At the r2SCAN+rVV10 level, the reaction Cl* + H* → HCl(g) (recombinative desorption) at the two atoms of one dimer (Si-Cl and Si-H) on Si(001)-2×1 with H background coverage around the reaction site and one P atom just beneath that site (surface cell area 2.36 nm²) (remark: this method missed its lab check on barriers) shows an activation barrier of 2.08 eV, a reverse barrier (from the adsorbed products) of 0.11 eV and an overall barrier (largest rise from any state to a later one, desorption included) of 2.17 eV.
According to RPBE on r2SCAN geometries, Al-site Li (Li_{Al}) in ruthenium aluminide (RuAl) in Pm-3m, no. 221 (remark: not checked against measurements) has a solution energy (against bulk Li and bulk Al) of 2.39 eV.